Computed values

Calculations on AlTiN2 (aluminum titanium nitride) (#123) with r2SCAN yield a calculated band-gap energy of 0.00 eV.
Calculations on Be2TeS (Pna21) with HSE06 yield a calculated band-gap energy of 3.56 eV.
With G0W0 with spin-orbit coupling, we obtain for Cs2SeS (#14) a calculated band-gap energy of 3.72 eV.
With r2SCAN, we obtain for LaZr3C2N2 (#166) a calculated band-gap energy of 0.00 eV.
Calculations on InS (indium sulfide) (#61) with r2SCAN yield a calculated band-gap energy of 2.22 eV. Experimentally, InS (orthorhombic, Pnnm) has a band gap of 2.07 eV (4.2 K).
With HSE06, we obtain for Bi(OH)2F (#59) a calculated band-gap energy of 3.11 eV.
With r2SCANh, we obtain for MnTiO4 (manganese titanium oxide) (#65) a calculated band-gap energy of 1.59 eV.
Calculations on NaCu9 intermetallic (#147) with r2SCAN+rVV10 yield a calculated band-gap energy of 0.00 eV.
With HSE06, we obtain for PdThS3 (palladium thorium sulfide) (#62) a calculated band-gap energy of 1.43 eV.
With HSE06, we obtain for HfZr3O8 (hafnium zirconium oxide) (#1) a calculated band-gap energy of 5.54 eV.
Calculations on ScCu4Al (F-43m) with r2SCAN yield a calculated band-gap energy of 0.00 eV.
Calculations on KAl3Si2F18 (#164) with HSE06 yield a calculated band-gap energy of 9.41 eV.
With HSE06, we obtain for CaMgW2O8 (C2/m) a calculated band-gap energy of 5.95 eV.
With r2SCAN+rVV10, we obtain for PbI2 (lead iodide) (#66) a calculated band-gap energy of 2.13 eV. As measured, PbI2 (2H, P-3m1) has a band gap of 2.55 eV (series limit of Wannier exciton lines, optical absorption).
Calculations on Ga2GeO5 (#175) with HSE06 yield a calculated band-gap energy of 4.41 eV.
With r2SCAN, we obtain for Li5MgNbN4 (lithium magnesium niobium nitride) (#59) a calculated band-gap energy of 3.31 eV.
Calculations on GeSi2O6 (#5) with r2SCAN+rVV10 yield a calculated band-gap energy of 5.48 eV.
With HSE06, we obtain for B2AsP (#33) a calculated band-gap energy of 1.82 eV.
With HSE06, we obtain for Ca4(SH)(OH)7 (#156) a calculated band-gap energy of 5.19 eV.
With HSE06, we obtain for Ba2AgBiTe (barium silver bismuth telluride) (#194) a calculated band-gap energy of 0.65 eV.
Calculations on CsSc7Ir6Pt2Al3Te2 (Pmmm) with r2SCAN yield a calculated band-gap energy of 0.00 eV.
Calculations on Ac4Pd2ThTe8 (I-4) with HSE06 yield a calculated band-gap energy of 1.46 eV.
Calculations on Al17P18H3 (#8) with HSE06 yield a calculated band-gap energy of 2.49 eV.
With r2SCAN+U+rVV10, we obtain for Ni8O7(O2) (R-3m) a calculated band-gap energy of 2.92 eV.
With HSE06, we obtain for Co2Sb3As3 (R-3) a calculated band-gap energy of 0.71 eV.
With HSE06, we obtain for Sr3SnSe4 (strontium tin selenide) (#217) a calculated band-gap energy of 2.65 eV.
Calculations on SrCdGe (strontium cadmium germanide) (#62) with HSE06 with spin-orbit coupling yield a calculated band-gap energy of 0.00 eV.
With r2SCAN+rVV10, we obtain for Cu3SiSe4 (I-42m) a calculated band-gap energy of 0.00 eV.
Calculations on Ca7PtTa16O48 (calcium platinum tantalum oxide) (#139) with r2SCANh yield a calculated band-gap energy of 2.87 eV.
Calculations on La4Ni3O10 (lanthanum nickel oxide) (#64) with r2SCAN yield a calculated band-gap energy of 0.00 eV.
With HSE06, we obtain for Sr8O7(O2) (#166) a calculated band-gap energy of 4.65 eV.
With HSE06, we obtain for In2Al3As5 (indium aluminum arsenide) (#31) a calculated band-gap energy of 1.29 eV.